First-principles data

Within r2SCAN on HSE06 geometries, Cl on O's site next to a vacancy of O in monoclinic ZrO2 (P21/c) (charge +2, spin 1/2, on the O site with 3 Zr at a mean 2.09 Å and the O site with 3 Zr at a mean 2.09 Å, about C1 symmetry, nucleus: Zr with 6 O at 2.05 to 2.27 Å, with the most spin) (remark: hardly checked against measurements for such a metal; much of the isotropic part may be the PAW potential's error; the isotropic part is numerically unsure by about 3 MHz; the orbital term is left out, and may be large; the isotropic part lacks core polarization; in a test radical the isotropic part was over 25% off the all-electron value) is found to have an isotropic ⁹¹Zr hyperfine coupling a of -31.1 MHz.
Within HSE06, a defect pair of Al-site Zr and Al-site Ge in α-alumina (charge +1, spin 1/2, about C3 symmetry, nucleus: Zr with 6 O at 2.04 to 2.08 Å, part of the defect, 2.74 Å from the atom with the most spin) (remark: this charge is never the stable one; the isotropic part is numerically unsure by about 3 MHz; the isotropic part lacks core polarization) is found to have an isotropic ⁹¹Zr hyperfine coupling a of 12.7 MHz.
Within HSE06, a defect pair of Hf-site W and Hf-site La in HZO (Pc, No. 7) (polar orthorhombic phase, Hf and Zr in alternate (001) planes, charge -1, spin 1, about C1 symmetry, nucleus: Zr with 7 O at 2.03 to 2.26 Å, 3.45 Å from the atom with the most spin) (remark: hardly checked against measurements for such a metal; the isotropic part is numerically unsure by about 3 MHz; the isotropic part lacks core polarization) is found to have an isotropic ⁹¹Zr hyperfine coupling a of -6.10 MHz.
Within r2SCAN on HSE06 geometries, a defect pair of La-site Zr and La-site Al in hexagonal lanthanum oxide (charge 0, spin 1/2, about Cs symmetry, nucleus: Zr with 5 O at 2.05 to 2.34 Å and 1 Al at 3.12 Å, part of the defect and with the most spin) (remark: hardly checked against measurements for such a metal; this charge is never the stable one; much of the isotropic part may be the PAW potential's error; the isotropic part is numerically unsure by about 3 MHz; the orbital term is left out, and may be large; the isotropic part lacks core polarization; in a test radical the isotropic part was over 25% off the all-electron value) is found to have an isotropic ⁹¹Zr hyperfine coupling a of -142 MHz.
A defect pair of Si-site Zr and Si-site Ge in quartz (silica) (P3_221, No. 154) (charge -1, spin 1/2, about C1 symmetry, nucleus: Zr with 5 O at 1.92 to 2.57 Å, part of the defect, 3.15 Å from the atom with the most spin) was studied in HSE06 (remark: a lower, rearranged state exists; the isotropic part is numerically unsure by about 3 MHz; the isotropic part lacks core polarization), where its isotropic ⁹¹Zr hyperfine coupling a equals -2.88 MHz.
Zr on Al's site next to a vacancy of N in wurtzite AlN (P63mc) (charge +1, spin 1/2, about Cs symmetry, nucleus: Zr with 4 N at 2.04 to 2.79 Å, part of the defect and with the most spin) was studied in r2SCAN on HSE06 geometries (remark: hardly checked against measurements for such a metal; much of the isotropic part may be the PAW potential's error; the isotropic part is numerically unsure by about 3 MHz; the orbital term is left out, and may be large; the isotropic part lacks core polarization; in a test radical the isotropic part was over 25% off the all-electron value), where its isotropic ⁹¹Zr hyperfine coupling a equals -0.31 MHz.
Within HSE06, interstitial H next to interstitial H in ZrSiO4 (I41/amd) (charge -1, spin 1/2, about C1 symmetry, nucleus: Zr with 8 O at 2.15 to 2.30 Å and 2 H at 2.29 to 2.46 Å, 3.63 Å from the atom with the most spin) (remark: hardly checked against measurements for such a metal; this charge is never the stable one; much of the isotropic part may be the PAW potential's error; the isotropic part is numerically unsure by about 3 MHz; the orbital term is left out, and may be large; the isotropic part lacks core polarization) is found to have an isotropic ⁹¹Zr hyperfine coupling a of 14.3 MHz.